{"formula": "the reactant complex of the gas-phase protolysis Ga(CH3)2(NH2) + NH3 → Ga(CH3)(NH2)2 + CH4", "case": "singlet", "xc": "ωB97X-D3(BJ)", "relative entropy at 298 K and 1 bar (vs. separated reactants) [J/(mol K)]": -136.3, "Hirshfeld fragment charge (first reactant) [e]": -0.25}
{"formula": "monoclinic HfO2", "sg": "No. 14", "case": "carbon replacing oxygen paired with lithium at an interstitial site, charge 0, spin 1/2, on the O site with 4 Hf at a mean 2.20 Å, about C1 symmetry, nucleus: O with 3 Hf at 2.04 to 2.15 Å, 2.9 Å from the atom with the most spin", "xc": "HSE06", "isotropic hyperfine parameter a for ¹⁷O [MHz]": -9.57, "¹⁷O anisotropic hfi parameter (A∥ − a)/2 [MHz]": -4.66, "Voronoi atomic spin population ρ [electrons]": 0.031, "site-projected net spin of s character (PAW sphere) [electrons]": 0.001, "p-projected spin magnetization within the atom's PAW sphere [electrons]": 0.022}
{"formula": "an O dangling bond (backed by one Al) with F in place of the O near the interface of amorphous Al2O3 on monolayer WSe2", "case": "1.0 Å into the amorphous Al2O3 from interface 2", "xc": "r2SCAN+rVV10", "remark": "one site in one model; a nearby site is lower; a lower state of another sort isn't counted; includes a wider rearrangement of the stack; the defect moves or rebonds away from this site; not checked against measurements", "passivation reaction energy (negative if exothermic) exchanging atoms with F2 molecules and O2 molecules (Fermi level at mid-gap of monolayer WSe2) [eV]": -2.42}
{"formula": "dissociation of adsorbed Ti(C6H6)2 into adsorbed Ti(C6H6) and C6H6 on the Si-terminated (111) surface of C54 TiSi2 carrying 13.2 H atoms per nm²", "case": "in-plane cell area 1.82 nm²", "xc": "RPBE//rev-vdW-DF2", "remark": "the surface itself rearranges; the layer rearranges into a lower form than its reference; the layer has a lower arrangement that the search missed; counts from the reactant's rearranged layer; the search may have missed a lower arrangement of the layer; may include a further rebuilding of the surface; DFT didn't follow the whole path; the saddle is mainly another motion than the bond's breaking; the reactant is unbound in this method, so this means little", "activation energy from the adsorbed reactant [eV]": 1.20}
{"formula": "reaction Ru(PhEt)(chd)* → Ru(chd)* + PhEt* on Ru(10-15) precovered with 5.9 CO per nm²", "case": "1.69 nm² cell, PhEt: ethylbenzene, chd: 1,3-cyclohexadiene", "xc": "harmonic transition-state theory on rev-vdW-DF2", "remark": "this method missed its lab check on clean surfaces' barriers; a bond is so stretched that an adsorbate may be little more than its pieces; an adsorbate's ring lies on the surface, and has nearly left its metal; may be too fast, as any rise to the separated fragments isn't counted", "log10 of the forward rate coefficient in s⁻¹ at 200 °C": 11.7, "log10 of the forward rate coefficient in s⁻¹ at 300 °C": 11.9, "log10 of the forward rate coefficient in s⁻¹ at 400 °C": 12.1}
{"formula": "hydroxylated α-Al2O3(0001), with 15.3 bridging OH per nm²", "case": "band of the bend of OH bonded to three Al (the lower in wavenumber of 2 such; one mode per cell) at the reacting site after the step O-SiMe3* + Al2Me6 → O-Al2Me5* + SiMe4 (earlier: SiMe3(NMe2) binds at O-H and loses NMe2 as HNMe2), 1.4 nm² cell", "xc": "r2SCAN+rVV10", "remark": "not checked against measurements; the product may have lower forms; less sure, as it couples to atoms that were held", "infrared intensity per cell for polarization perpendicular to the surface [km/mol]": 43}
{"formula": "amorphous indium gallium zinc oxide with an atomic ratio of In:Ga:Zn = 1:4:1", "case": "O atom (bonded to 3 Ga; 2.74 Å from the defect) at an O vacancy (charge +2; the missing O was bonded to 2 Ga and 2 Zn; nearest metals Ga at 2.0 Å, Zn at 2.4 Å, Ga at 2.8 Å, Zn at 2.9 Å and Zn at 3.3 Å)", "xc": "HSE06 on r2SCAN geometries", "remark": "such values missed their lab check; a learned potential made the glass", "¹⁷O quadrupole coupling C_Q (eQV_zz/h) [MHz]": 6.35}
{"formula": "amorphous indium zinc oxide with an atomic In:Zn ratio of 1:5", "case": "In atom (with a share of the trapped electrons; neighbours O at 2.14, 2.20, 2.33, 2.37 and 2.43 Å; nearest metal Zn at 2.90 Å; 1.94 Å from the defect) at an O vacancy (charge 0; the missing O was bonded to 2 In and 2 Zn; nearest metals Zn at 1.7 Å, In at 1.9 Å, In at 2.3 Å, Zn at 2.3 Å and Zn at 2.9 Å)", "xc": "HSE06 on r2SCAN geometries", "remark": "such values missed their lab check, which had only other elements; a learned potential made the glass; it may ionize in a larger cell", "¹¹⁵In NMR quadrupolar coupling parameter C_Q [MHz]": 134, "EFG asymmetry parameter η": 0.18}
{"formula": "monoclinic (P21/c) HfO2 with Sr on 6.25% of the cation sites and compensating vacancies on 3.12% of the O sites", "case": "clamped to the polar phase's (111) plane at 0% biaxial strain, in its own lowest orientation, one quasi-random Hf30Sr2O62 cell", "xc": "r2SCAN+rVV10", "remark": "not checked against measurements; the monoclinic phase is strongly distorted", "energy referenced to the polar Pca21 film [meV per formula unit]": 40.8}
{"formula": "amorphous indium gallium zinc oxide with an atomic ratio of In:Ga:Zn = 4:1:1", "case": "In atom (bonded to 5 O; 3.93 Å from the defect) at an O vacancy (charge +2; the missing O was bonded to 4 In; nearest metals In at 2.0 Å, In at 2.6 Å, In at 2.6 Å, In at 2.7 Å and In at 3.6 Å)", "xc": "HSE06 on r2SCAN geometries", "remark": "such values missed their lab check, which had only other elements; a learned potential made the glass; includes a lasting rearrangement of the glass", "¹¹⁵In NMR quadrupolar coupling parameter C_Q [MHz]": 357}
{"formula": "the gas-phase dissociative electron attachment e⁻ + ScCl3(OMe2) → ScCl3⁻ + Me2O", "xc": "CCSD(T)//ωB97X-D3(BJ)", "remark": "not checked against measurements", "thermochemical threshold at 0 K [eV]": -0.09}
{"formula": "adsorbed CH4 → adsorbed CH3 + adsorbed H on η2-CuAl(001) with Al/Cu termination, lattice axes labelled so that b < c < a", "xc": "harmonic transition-state theory on optB88-vdW//rev-vdW-DF2", "remark": "the same calculation in rev-vdW-DF2 missed its lab check on barriers", "log10 of the forward rate coefficient in s⁻¹ at 200 °C": -3.8, "log10 of the forward rate coefficient in s⁻¹ at 300 °C": -1.3, "log10 of the forward rate coefficient in s⁻¹ at 400 °C": 0.4, "log10 of the reverse rate constant in s⁻¹ at 300 °C, per site at unit coverages": -1.4, "log10 of the reactive uptake coefficient per gas-surface collision at T = 300 °C": -12.2}
{"formula": "(Li, Hf)-codoped GaN in the rocksalt structure (12.5% and 25% of cation sites, respectively)", "case": "stress-free, Ga30Hf12Li6N48 SQS supercell, one configuration", "xc": "LDA", "remark": "the same calculation in HSE06 missed its lab check", "computed electronic band gap (counting any defect levels) [eV]": 1.59}
{"formula": "bare Si(001)-(2×1) surface, biaxial strain +1.5%", "case": "neutral Te atom on Si's site, A = 2.44 nm² per surface cell", "xc": "rev-vdW-DF2//r2SCAN+rVV10", "remark": "r2SCAN+rVV10 missed its lab check; its electronic state is in doubt; may include the trapping of the dopant's carrier", "segregation energy from layer 9 to layer 2, negative if favorable [eV]": -1.08, "E_seg(9→3), inter-row site, negative = favourable [eV]": -0.68, "E_seg, 9th → 3rd layer, under a dimer row (negative if favorable) [eV]": -0.68, "segregation energy from layer 9 to layer 4 (between dimer rows), negative if favorable [eV]": -0.61, "segregation energy from the ninth to the sixth atomic layer, negative if favourable [eV]": -0.31}
{"formula": "4H-SiC", "sg": "No. 186", "case": "carbon self-interstitial paired with oxygen at an interstitial site, spin magnetic moments of 0 and 1 μB in charge states 0 and -1, respectively, metastable in charge state 0", "xc": "HISS", "remark": "this method missed its lab check", "(-/0) defect level above the top of the valence band [eV]": 2.08, "(-/0) defect level below the bottom of the conduction band [eV]": 1.60}
{"formula": "free-standing La2O3 (10-10) thin film of 8 cation layers (hexagonal, P-3m1)", "case": "indices defined for lattice constants 3.9, 3.9, 6.1 Å, nothing adsorbed", "xc": "r2SCAN+rVV10", "remark": "not checked against measurements; the k-mesh can miss a band edge", "bulk-referenced EA on the higher-vacuum-level side of the slab [eV]": 1.44, "electron affinity from the bulk CBM at the surface with the lower vacuum level [eV]": 1.40}
{"formula": "HCOOH* → COOH* + H* on Ir(111) precovered with 1.9 hfac nm⁻²", "case": "1.61 nm² cell, hfac: hexafluoroacetylacetonate", "xc": "rev-vdW-DF2", "remark": "this method missed its lab check on clean surfaces' barriers", "activation energy from the adsorbed reactant [eV]": 0.69, "E_TS − E(separately adsorbed products) [eV]": 1.22}
{"formula": "reaction Si3H8* → SiH3SiH2* + SiH3* on Ni/Si-terminated NiSi(111) precovered with 1.9 Me-amd per nm²", "case": "1.54 nm² cell, Me-amd: N,N'-dimethylacetamidinate", "xc": "harmonic transition-state theory on rev-vdW-DF2", "remark": "this method missed its lab check on clean surfaces' barriers; the layer rearranges into a higher form than its reference, and a lower one may exist; the search may have missed a lower arrangement of the layer; the barrier may be far too high, as the top wasn't joined to the reactant; no saddle, as the path falls straight to the products", "log10 of the reverse rate constant in s⁻¹ at 300 °C, per site at unit coverages": -3.4, "log10 of the reactive uptake coefficient at 300 °C, excluding site blocking by the layer": -5.5}
{"formula": "Si-I", "case": "substitutional arsenic paired with chlorine at an interstitial site, total spin moment of 0 μB in the +2 charge state and 1 μB in the +1 charge state", "xc": "HISS", "remark": "one charge is never the lowest (negative U); the pair isn't bound at some charges; such barriers missed their lab check, and real ones can be far lower", "Marcus activation energy for electron capture by the defect in charge state +2 [eV]": 0.10, "classical hole trapping barrier from configuration-coordinate potential energy curves, defect charge +1 before capture [eV]": 0.22, "Marcus activation energy for hole capture by the defect in charge state +1 [eV]": 0.33}
{"formula": "monoclinic Ga2O3", "case": "beryllium replacing gallium paired with hafnium replacing gallium, lowest formation energy configuration for each q", "xc": "r2SCAN", "remark": "the supercell may bias an open shell's anisotropy; not checked against measurements", "lowest eigenvalue of the elastic dipole tensor in charge state +1, with the Fermi level at the VBM (positive for lattice expansion) [eV]": -0.2, "intermediate principal value of the force dipole tensor (elastic dipole, positive for dilation of the crystal) in the +1 charge state, E_F at the valence band top [eV]": 0.5, "P_max(q = +1, E_F = E_VBM), largest eigenvalue of the elastic dipole tensor (positive = expansion) [eV]": 2.3}
{"formula": "5-atom Zn cluster on TiN(111) capped by 1 ML NH occupying the N sites of the following layer", "case": "putative global minimum, unreacted with the surface", "xc": "RPBE", "remark": "the same calculation in r2SCAN+rVV10 missed its lab check; an idealized termination", "energy gain per atom on clustering of isolated adatoms (positive if clustering is favorable) [eV]": 0.09, "adatom detachment energy (one atom, final state an isolated adatom) [eV]": -0.05, "energy per atom above the bulk-metal reference [eV]": 0.65, "energy released per atom on forming the adsorbed cluster from free gas-phase atoms (positive if exothermic) [eV]": 0.09}
{"formula": "α-quartz SiO2", "sg": "No. 154", "case": "phosphorus replacing silicon paired with hydrogen at an interstitial site, spin magnetic moments of 1 and 0 μB in charge states -1 and -2, respectively, metastable in charge state -2", "xc": "r2SCAN", "remark": "one charge is never the lowest (negative U); the pair isn't bound at some charges; one vibration describes it poorly; from an extrapolated curve; such barriers missed their lab check, and real ones can be far lower", "Marcus activation energy for electron capture by the defect in charge state -1 [eV]": 0.51, "Marcus activation energy for hole capture by the defect in charge state -2 [eV]": 2.27}
{"formula": "gas-phase protolysis NiCp2 + PH3 → Ni(PH2)Cp + CpH", "xc": "PBE0-D3(BJ)//ωB97X-D3(BJ)", "remark": "the same calculation in ωB97M-V missed its lab check on activation energies; the saddle lies below the separated products", "activation enthalpy at 298 K relative to the separated reactants on the triplet surface [kJ mol⁻¹]": 104.2}
{"formula": "dissociation of aqueous [Ce(C6H5O7)(H2O)6] into [Ce(C6H5O7)(OH)(H2O)4]⁻, H⁺ and H2O", "case": "ligand, in any protonation state: citrate", "xc": "ωB97M-V/SMD//B3LYP-D4 with no outer waters and a literature proton hydration energy", "remark": "this method missed its lab check; the method's mean absolute error on like measurements is 4.1 log units", "−log K_a at 25 °C": 10.7, "standard molar Gibbs energy of reaction at 25 °C [kJ mol⁻¹]": 60.9}